Simulation summary

Compound, Method, Depth of the first electron [eV], Optical depth of the first electron [eV], Correlation energy U [eV], Binding energy [eV]
three-coordinate oxygen vacancy neighboring strontium in HfO2 at a relative chemical potential Δμ(O) of −2 eV, "r²SCAN (Freysoldt)", 1.34, 2.29, 0.996, 1.87